First-principles data

Formula	System	Functional	Remark	Reverse activation barrier from the separately adsorbed products [eV]
SiCl4* → SiCl3* + Cl* on O-precovered, Si-terminated tetragonal MoSi2(112) (12.1 O/nm²)	1.24 nm² of surface per periodic cell	r2SCAN+rVV10//rev-vdW-DF2	the same calculation in rev-vdW-DF2 missed its lab check on clean surfaces' barriers; the surface itself rearranges; the layer rearranges into a lower form than its reference; the layer has a lower arrangement that the search missed; may include a further rebuilding of the surface	1.81
reaction Mo(PhEt)* → Mo* + PhEt* on Mo(110) precovered with 8.0 O per nm²	1.12 nm² cell, PhEt: ethylbenzene	rev-vdW-DF2	this method missed its lab check on clean surfaces' barriers; the layer rearranges into a higher form than its reference, and a lower one may exist; only an estimate, as no saddle converged	1.76
the reaction Si2H6* → 2 SiH3* on Rh(111) precovered with 6.0 Cl per nm²	1.01 nm² cell	r2SCAN+rVV10//rev-vdW-DF2	the same calculation in rev-vdW-DF2 missed its lab check on clean surfaces' barriers; a bond is so stretched that an adsorbate may be little more than its pieces; an adsorbed state may be short-lived; the path may rise further; only an estimate, as no saddle converged; the slab's lower magnetic state isn't used; further bonds break past the saddle	3.89
HCl(ads) → Cl(ads) + H(ads) on Ir(111) with 6.8 Cl atoms per nm² preadsorbed	1.03 nm² of surface per periodic cell	optB88-vdW//rev-vdW-DF2	the same calculation in rev-vdW-DF2 missed its lab check on clean surfaces' barriers	0.93